According to rev-vdW-DF2 on r²SCAN+rVV10 geometries, one Nb atom on free-standing monolayer 1H-MoS2 with Nb in place of one Mo (remark: the same calculation in r2SCAN+rVV10 missed its lab check) has a transition-state energy for penetration relative to the free atom of -1.86 eV and a relative energy of the pass-through transition state (zero: adatom on pristine sheet) of 1.11 eV. According to HSE06-D3(BJ) on r²SCAN+rVV10 geometries, single N atom, free-standing graphene, 21.8° tilt grain boundary of 5- and 7-rings (remark: r2SCAN+rVV10 missed the one such barrier measured; bonds of the sheet break open; partly strain, at r2SCAN+rVV10's lattice constant) has a transition-state energy for permeation relative to the free atom of -1.06 eV, an energy at the penetration saddle point, ½ N₂ reference of 3.81 eV and an ETS for crossing the sheet vs an adatom on the pristine sheet of -0.66 eV. According to RPBE on r²SCAN+rVV10 geometries, isolated Re atom on free-standing monolayer 1H-MoS₂ with one ring bounded by three vacant S columns (remark: the same calculation in r2SCAN+rVV10 missed its lab check) has a transition-state energy for penetration relative to the free atom of -4.66 eV and a relative energy of the pass-through transition state (zero: adatom on pristine sheet) of -3.68 eV. According to r²SCAN+rVV10, a single B atom on suspended monolayer h-BN with a tetravacancy formed by removing one N and its three nearest neighbours, its 6 edge atoms substituted by O (remark: not checked against measurements; roughly relaxed, and needn't be a minimum or a saddle) has an energy relative to the gas-phase atom at the neck of the widest pore of -0.15 eV. At the HSE06+rVV10 on r²SCAN+rVV10 geometries level, one Mn atom on free-standing monolayer 1T-SnS2 with one S vacancy in the upper face (remark: the same calculation in r2SCAN+rVV10 missed its lab check; may not be converged) shows a transition-state energy for penetration relative to the free atom of -1.62 eV and a relative energy of the pass-through transition state (zero: adatom on pristine sheet) of 1.21 eV. At the rev-vdW-DF2 on r²SCAN+rVV10 geometries level, one F atom on freestanding graphene with an SW defect (remark: r2SCAN+rVV10 missed the one such barrier measured; bonds of the sheet break open; partly strain, at r2SCAN+rVV10's lattice constant) shows a transition-state energy for permeation relative to the free atom of 2.84 eV, an energy at the penetration saddle point, ½ F₂ reference of 4.01 eV and an ETS for crossing the sheet vs an adatom on the pristine sheet of 4.73 eV. At the rev-vdW-DF2 on r²SCAN+rVV10 geometries level, one Ta atom on free-standing pristine monolayer 1H-MoS2, at 4% biaxial tension (remark: the same calculation in r2SCAN+rVV10 missed its lab check; the highest hop lies on one face, not in the crossing) shows a transition-state energy for penetration relative to the free atom of -2.51 eV. According to r²SCAN+rVV10, one P atom on free-standing monolayer 1H-WSe2 with two Se vacancies, one in each face and as close as they can be (remark: r2SCAN+rVV10 missed the one such barrier measured; bonds of the sheet break open) has a transition-state energy for permeation relative to the free atom of -3.37 eV and an ETS for crossing the sheet vs an adatom on the pristine sheet of -2.99 eV. According to rev-vdW-DF2 on r²SCAN+rVV10 geometries, atomic bromine (one atom) on free-standing pristine ML 1H-WS₂ (remark: r2SCAN+rVV10 missed the one such barrier measured; bonds of the sheet break open; new bonds form within the sheet; partly strain, at r2SCAN+rVV10's lattice constant) has a transition-state energy for permeation relative to the free atom of 8.56 eV and an energy at the penetration saddle point, ½ Br₂ reference of 9.80 eV. According to rev-vdW-DF2 on r²SCAN+rVV10 geometries, single Fe atom on free-standing monolayer 1H-WS₂ with one S of the top layer substituted by O (remark: the same calculation in r2SCAN+rVV10 missed its lab check; the path crosses beside the opening) has a transition-state energy for penetration relative to the free atom of 0.45 eV and a relative energy of the pass-through transition state (zero: adatom on pristine sheet) of 2.40 eV. At the r²SCAN+rVV10 level, one fluorine atom on free-standing monolayer hexagonal BN with a four-atom pore made by removing one N and its three neighbours (remark: not checked against measurements; roughly relaxed, and needn't be a minimum or a saddle) shows an energy relative to the gas-phase atom at the neck of the widest pore of 0.29 eV. According to rev-vdW-DF2 on r²SCAN+rVV10 geometries, one niobium atom on an unsupported 1T-phase SnS₂ monolayer with one sulfur vacancy on the upper side (remark: the same calculation in r2SCAN+rVV10 missed its lab check; may not be converged) has a transition-state energy for penetration relative to the free atom of -5.90 eV and a relative energy of the pass-through transition state (zero: adatom on pristine sheet) of 0.23 eV. According to RPBE on r²SCAN+rVV10 geometries, Cd single atom + V_S(top) in free-standing GaS monolayer (remark: the same calculation in r2SCAN+rVV10 missed its lab check) has a transition-state energy for penetration relative to the free atom of 2.36 eV and a relative energy of the pass-through transition state (zero: adatom on pristine sheet) of 2.22 eV. According to r²SCAN+rVV10, one Se atom on free-standing single-layer 1H-WS₂ with an opposite-face S divacancy of minimal separation (remark: r2SCAN+rVV10 missed the one such barrier measured; bonds of the sheet break open) has a transition-state energy for permeation relative to the free atom of -0.73 eV and an ETS for crossing the sheet vs an adatom on the pristine sheet of 0.62 eV. According to RPBE-D3(0) on r²SCAN+rVV10 geometries, Cl/h-BN (one atom on a free-standing monolayer with a single N vacancy) (faces of the relaxed defect differ, and one is labelled the upper face) (remark: r2SCAN+rVV10 missed the one such barrier measured; partly strain, at r2SCAN+rVV10's lattice constant) has a transition-state energy for permeation relative to the free atom of 1.18 eV, an energy at the penetration saddle point, ½ Cl₂ reference of 2.48 eV and an ETS for crossing the sheet vs an adatom on the pristine sheet of 1.80 eV. At the r²SCAN+rVV10 level, one carbon atom on free-standing monolayer hexagonal BN with a four-atom pore made by removing one B and its three neighbours (remark: r2SCAN+rVV10 missed the one such barrier measured; bonds of the sheet break open; the top is no saddle, but the path's highest minimum) shows a transition-state energy for permeation relative to the free atom of -6.05 eV and an ETS for crossing the sheet vs an adatom on the pristine sheet of -4.99 eV. At the r²SCAN+rVV10 level, In adatom on freestanding 1H-MoS₂ (monolayer, ε = 4% biaxial tension) with one S vacancy on each side, nearest to each other (remark: this method missed its lab check; the saddle is unconfirmed) shows a transition-state energy for penetration relative to the free atom of -1.26 eV, an energy relative to bulk In at the transition state for passing through of 1.38 eV and a relative energy of the pass-through transition state (zero: adatom on pristine sheet) of 0.76 eV. At the RPBE on r²SCAN+rVV10 geometries level, lone zirconium atom on a free-standing one-layer 1T-TiS₂ membrane with two S vacancies, one in each face and as near each other as possible (remark: the same calculation in r2SCAN+rVV10 missed its lab check; the empty opening is metastable) shows a transition-state energy for penetration relative to the free atom of -4.90 eV and a relative energy of the pass-through transition state (zero: adatom on pristine sheet) of 1.26 eV.